Simulation summary

| crystal | space group | system | functional | result |
|---|---|---|---|---|
| tantalum niobium oxide (Ta₃NbO₁₀) | Cm | - | DFT-PBEsol | mean atomic volume 14 Å^3/atom |
| Cs2K3AuO2Te | P-4m2 | on the lattice of K3Rb2AuO2Te | DFT-r2SCAN | me* 1.13 m0 |